Simulation summary

crystal & space group & case & method & remark & substitution energy E$_{sub}$ [eV] \\
\hline
MnP-type PtSi & - & Au replacing Pt, substituted fraction x = 1/16 & SevenNet-0 (machine-learned potential) & - & 1.55 \\
Ti$_{3}$Co$_{3}$Ge$_{2}$Si & P3 & Al replacing Ge (next to 3 Co and 6 Ti), substituted fraction x = 1/6 & MACE-MPA-0 (machine-learned potential) & - & 0.94 \\
BN & F-43m & As substituting for N, 1 in 27 & PBE+D3(BJ) & doubtful: it includes the strain energy of another functional's geometry & 9.81 \\
Ga$_{5}$Al$_{2}$PAs$_{6}$ & Cm & Zn replacing Al (site 2 of 2), substituted fraction x = 1/6 & PET-OMat-S (machine-learned potential) & - & 0.82 \\
ω-WB$_{2}$ & - & C replacing B (site 1 of 3), substituted fraction x = 1/32 & DFT (PBEsol) & - & 1.78 \\
Mo$_{4}$SeTe$_{7}$ & P3m1 & Sb replacing Te (site 3 of 7), substituted fraction x = 1/21 & rev-vdW-DF2 & - & 1.03 \\
Sn$_{2}$GeSi & P3m1 & Bi replacing Sn (next to 4 Ge), substituted fraction x = 1/16 & DFT (PBE) & doubtful: it includes the strain energy of another functional's geometry & 0.66 \\
β-GaSe & P63/mmc & Cl substituting for Se, under +2.4% of biaxial strain in the (0001) plane, 1 in 16 & r2SCAN+D3(BJ) & doubtful: it includes the strain energy of another functional's geometry & 0.80 \\
pyrite-type RhTe$_{2}$ & - & P replacing Te, substituted fraction x = 1/16 & PET-OMAD-S (machine-learned potential) & - & -0.06 \\
pyrargyrite (Ag$_{3}$SbS$_{3}$) & R3c & Sn replacing Sb, substituted fraction x = 1/6 & r2SCAN+D3(BJ)-ATM & doubtful: it includes the strain energy of another functional's geometry & 0.11 \\
Ga$_{5}$AlN$_{4}$As$_{2}$ & P3m1 & Se replacing N (site 2 of 4), substituted fraction x = 1/12 & LAK & doubtful: it includes the strain energy of another functional's geometry & 0.46 \\
B2 MnZn & Pm$\bar{3}$m & Cd replacing Zn, substituted fraction x = 1/16 & DFT-LDA & doubtful: it includes the strain energy of another functional's geometry & 0.86 \\
Ba$_{2}$SrZr$_{3}$O$_{9}$ & P4/mmm & La replacing Ba, substituted fraction x = 1/4 & PET-MAD-S 1.6+D3(BJ) (machine-learned potential) & - & 0.35 \\
Ti$_{2}$Pd$_{3}$Si$_{2}$ & R3m & W replacing Ti (11-fold site), substituted fraction x = 1/8 & DFT (PBEsol) & - & 2.96 \\
Co$_{3}$Ni$_{2}$Si$_{10}$ & P$\bar{1}$ & Au replacing Ni, substituted fraction x = 1/4 & r2SCAN meta-GGA & - & 2.35 \\
LiMg$_{7}$ & P$\bar{6}$m2 & Cd replacing Mg (site 3 of 3), +0.5% biaxial strain in the (0001) plane, 1/21 doping & DFT-LDA & doubtful: it includes the strain energy of another functional's geometry & -0.27 \\
Pt$_{2}$S$_{3}$Te & P3m1 & Cl replacing S (site 2 of 3), substituted fraction x = 1/12 & PBE+D3(BJ) & - & 0.17 \\
ZrVC$_{2}$ & P4/mmm & N replacing C (next to 4 V and 2 Zr), substituted fraction x = 1/16 & DFT-LDA & - & -2.64 \\
MoReS4 & P-1 & Se substituting for S (site 3 of 4), 1 in 16 & WC & doubtful: it includes the strain energy of another functional's geometry & 0.32 \\
rock-salt LiCl & - & Ag replacing Li, substituted fraction x = 1/27 & r2SCAN+D3(BJ)-ATM & - & 3.20 \\
AgCuIn$_{4}$ & I422 & Ni replacing Ag, substituted fraction x = 1/4 & r2SCAN meta-GGA & doubtful: it includes the strain energy of another functional's geometry & -0.39 \\
BaPbSn2O6 & I-42m & Sc substituting for Sn, 1 in 6 & DFT (PBE) & - & -3.56 \\
VTaNbC$_{3}$ & P3m1 & Ti replacing Nb, substituted fraction x = 1/4 & DFT-LDA & doubtful: it includes the strain energy of another functional's geometry & -0.99 \\
PbSnF$_{4}$ & C222$_{1}$ & Al replacing Sn, substituted fraction x = 1/4 & DFT (PBEsol) & - & -1.84 \\
MoSTe & P$\bar{3}$m1 & Bi replacing Te, substituted fraction x = 1/8 & PW91 & doubtful: it includes the strain energy of another functional's geometry & 1.03 \\
GeC7 & P-43m & Ca substituting for Ge, 1 in 8 & DFT (PBEsol) & doubtful: it includes the strain energy of another functional's geometry & 8.34 \\
Cd$_{2}$Sn$_{2}$AsP$_{3}$ & C2 & In replacing Cd, substituted fraction x = 1/8 & r2SCAN+rVV10 & doubtful: it includes the strain energy of another functional's geometry & 0.48 \\
LaYAl$_{2}$O$_{6}$ & R32 & Ba replacing Y, substituted fraction x = 1/4 & MACE-MPA-0 (machine-learned potential) & - & 3.35 \\
BaFeCoAs2 & I-4m2 & Mo substituting for Fe, 1 in 5 & r2SCAN+rVV10 & doubtful: it includes the strain energy of another functional's geometry & -0.14 \\
TiAu4 & C2/m & Ag substituting for Au, 1 in 24 & SevenNet-0 (machine-learned potential) & - & 0.14 \\
Sc2Ge2Te5 & P-3m1 & P substituting for Te (next to 6 Ge), 1 in 20 & rev-vdW-DF2 & - & 0.57 \\
ZrOs2 & P63/mmc & Sc substituting for Zr, 1 in 12 & r2SCAN meta-GGA & - & 0.02 \\